Zr6FeSn2 in P-62m by PET-OMat-S (machine-learned potential) → cell volume per atom 21.5 Å3/atom
Mg2Cd3Te5 in I-4m2, (100) surface, 9.2 Å film by r2SCAN → surface formation energy 0.31 J m-2